Calculated properties

Task: estimate the r²SCAN result for single hydrogen atom at an oxygen vacancy site in amorphous Ga-Sn-Zn oxide, cation ratio Ga:Sn:Zn = 1:2:4 (remark: a learned potential made the glass; not checked against measurements; leaves out levels buried in the valence band; some of its traps are shallow in r2SCAN, and may ionise in a larger cell).
Answer: σ(occupied KS defect level) over sites, q = -1 0.22 eV

Q: What does r²SCAN give for H_O in a-InGaO (In:Ga = 1:2) (remark: a learned potential made the glass; not checked against measurements; leaves out levels buried in the valence band; some of its traps are shallow in r2SCAN, and may ionise in a larger cell)?
A: The σ(occupied KS defect level) over sites, q = -1 is 0.27 eV.

Q: What does HSE06 (relaxed in HSE06) give for H_O in a-InSiO (In:Si = 5:1) (remark: a learned potential made the glass; not checked against measurements; leaves out levels buried in the valence band; some of its traps are shallow in r2SCAN, and may ionise in a larger cell)?
A: The σ(occupied KS defect level) over sites, q = -1 is 0.25 eV.

Q: What does HSE give for oxygen vacancy in amorphous tin–zinc oxide (Sn:Zn atomic ratio 2:1) (remark: a learned potential made the glass; probably too shallow; leaves out levels buried in the valence band; some of its traps are shallow in r2SCAN, and may ionise in a larger cell)?
A: The σ(occupied KS defect level) over sites, q = 0 is 0.45 eV.

Task: estimate the HSE06 (relaxed in HSE06) result for H interstitial in amorphous Sn-Zn-O (Sn:Zn = 1:2) (remark: a learned potential made the glass; not checked against measurements; leaves out levels buried in the valence band; some of its traps are shallow in r2SCAN, and may ionise in a larger cell).
Answer: standard deviation over sites of the occupied Kohn-Sham defect level, charge -1, hydroxyl beside two trapped electrons 0.32 eV

Task: estimate the HSE06 (relaxed in HSE06) result for oxygen vacancy in amorphous indium–antimony oxide (In:Sb atomic ratio 5:1) (remark: a learned potential made the glass; probably too shallow; leaves out levels buried in the valence band; some of its traps are shallow in r2SCAN, and may ionise in a larger cell).
Answer: σ(occupied KS defect level) over sites, q = 0 0.32 eV